[r²SCAN] ScZrHg2B3 in P-3m1, (0001) surface: vacuum work function = 4.42 eV
[HSE] KAgGa2O4 in Pc: volume per atom = 14.7 Å^3/atom
[r²SCAN] lanthanum trialuminide in Cmcm, (110)-oriented surface: surface energy = 1.08 J/m²
[r2SCAN+rVV10] KNiVS4 in P4_2/mnm: bulk modulus B_0 = 24 GPa
[r2SCAN with the RPA's correction] WPd2 in Immm, neutral Pd vacancy: formation energy of a neutral Pd vacancy including the random phase approximation correction = 2.82 eV
[GGA-PBEsol] La2O2(O2) in C2/m: magnetic moment = 0.00 μ_B/atom
[r²SCAN] HfCu2Si2 in Cmcm, H interstitial defect (H_i): binding energy of an extra hydrogen atom to the host lattice = -0.40 eV, ΔV_rel(H_i) = 2.4 Å3, ΔM_tot of the cell on adding one H atom = 0.00 Bohr magnetons
[HSE] LiAl5Sb4Te2 in C2: theoretical band gap = 1.87 eV
[r2SCAN+rVV10] disodium peroxide in P-62m: Wulff-shape surface energy Σγ_hkl A_hkl/ΣA_hkl = 0.77 J/m², largest {hkl} Wulff area fraction = 51 %, equilibrium crystal shape (ECS) flatness = 1, elongation of the equilibrium crystal shape = 1.15, Wadell sphericity of the Wulff polyhedron = 0.93, formation energy of a 5-nanometer particle = -1.161 eV/atom
[r2SCAN, against HSE06's band edges] yttrium(III) oxide in R-3c, K interstitial defect (K_i): E_C − E_D = 0.68 eV, deepest defect transition level, from the nearer of the VBM and CBM = 0.68 eV
[r2SCAN+U ΔSCF] Gd2LuYSi2O10 in P-1: Stokes shift energy of trivalent cerium = 0.68 eV
[r²SCAN] La3Cu2Sb4 in I-42d: volume per atom = 26.5 Å^3/atom
[r2SCAN+rVV10] CsRbWMo2Tc3Sb3Se3 in P2_1/m: heat of formation = -0.49 eV/atom
[r²SCAN] B2 YIr in Pm-3m (remark: the magnetic order is undecided): highest magnetic moment on any atom = 0.22 Bohr magnetons, saturation magnetic polarisation J_s = 0.00 T, magnitude of the spin polarisation P at the Fermi energy = 0.00 %, E(lowest non-FM order) − E(FM) = -3.1 meV per magnetic atom
[r²SCAN] Ti2InN in P-3m1: volume per atom = 14.4 Å^3/atom
[HSE] Nb4KrF22 in P1: theoretical band gap = 5.49 eV
[r2SCAN+U] LaCu2O4 in C2/c (remark: the magnetic order is undecided): magnetic moment = 0.14 μ_B/atom
[HSE06, as a correction to r2SCAN+rVV10] Hg2(OH)F3·H2O in P2_1/m, (100)-oriented surface (remark: from the mean of two faces 0.3 eV apart; about 0.5 eV more on a face of like energy; the crystal distorts in a learned potential): ionisation potential at the HSE06 level = 8.25 eV, E_vac − E_CBM (HSE06, most stable face) = 4.88 eV
[r²SCAN] Ni6IrZn3Al2 in P1: magnetic moment = 0.00 μ_B/atom
[HSE] Na3Al5Se8 in P422: theoretical band gap = 2.82 eV
[r²SCAN] TaNiBe in P4/nmm, (110)-oriented surface: surface energy = 2.40 J/m²
[HSE] cuprous tetrafluoroborate in I-4: theoretical direct gap E_g^dir = 3.78 eV, density = 2.55 g/cm3, ΔE vs. competing phases = 43 meV per atom
[r²SCAN] Cs2Ba3W3Re2O20 in I4_1/a: shear elastic modulus = 15 GPa, Young's modulus E = 41 GPa
[r2SCAN+rVV10, against HSE06's band edges] In2ThI6 in P21/c, Te on I's site: acceptor transition level of the dopant relative to the valence-band maximum = 1.08 eV, deepest defect transition level, from the nearer of the VBM and CBM = 1.08 eV
[r²SCAN] BaAuSb in F-43m, (210)-oriented surface: surface energy = 0.18 J/m²
[HSE] GaAlAs2O8 in P-1: theoretical band gap = 4.22 eV
[r²SCAN] DyPt3Si2 in C2/m, (001)-oriented surface: vacuum work function = 3.27 eV
[r²SCAN] Li2Y14IrO14I7Br12 in P-1: shear elastic modulus = 21 GPa, Young's modulus E = 50 GPa
[HSE] Na2LiGe3SeS5 in P-1: theoretical direct gap E_g^dir = 2.88 eV, density = 2.89 g/cm3
[r²SCAN] Cu18MnIn9Ga7HfO36 in P3m1 (remark: or more): hole effective mass in the heaviest direction = 50 m_e
[r²SCAN] LiIn14RuO24 in P-1: heat of formation = -1.76 eV/atom
[r²SCAN] Ni2CuH3 in I4/mmm: volume per atom = 6.5 Å^3/atom